Calculated properties

YVN2Br2 (space group R3m)
functional: PET-OMAD-S+D3(BJ) (machine-learned potential)
lowest optical phonon frequency at Γ (imaginary shown as negative): 79.15 cm-1

Ba1 O6 Pb1 Sn1 Ti1 (space group P4₂/mmc), -2.4% [001] uniaxial strain
functional: CHGNet 0.3.0 (machine-learned potential)
strain energy: 4.235 meV/atom
uniaxial tensile stress (negative in compression): -4.398 GPa